First-principles data

According to PBE, Sb4SeTe5 [Cm] (remark: without LO-TO splitting) has a highest zone-center phonon of 170 cm⁻¹.